Calculated properties

We ran PET-OMAD-S (machine-learned potential) on cubic Li4I3Cl in Pm-3m, No. 221 (remark: doubtful: the cell and its end members may not have kept one structure) and found that its ΔH_mix relative to LiCl (Fm-3m) and LiI (Fm-3m) is 52.33 meV/atom.